DFT results

[r2SCAN molecular dynamics] α-cristobalite SiO2(101) with 4.9 single silanols per nm², recoil ejection of H from the surface, individual trajectory of hydrogen recoiling perpendicularly outward from the very top of the slab, initial kinetic energy 7.426 eV, 1 H–O bond to the surface, 0 K, 1.63 nm² cell: kinetic energy of the H along the normal (at 1.46 fs) = 6.40 eV, kinetic energy of the H along the normal (at 3.12 fs) = 3.78 eV, kinetic energy of the H along the normal (at 5.22 fs) = 1.54 eV, kinetic energy of the H along the normal (at 9.16 fs) = 0.53 eV, kinetic energy of the H along the normal (at 14.97 fs) = 0.29 eV